Calculated properties

We ran HISS on ordered Sn0.25Si0.5Ge0.25 (#8) and found that its ΔE_mix vs. C2/m Si3Ge and C2/m Sn3Ge is 66.32 meV/atom.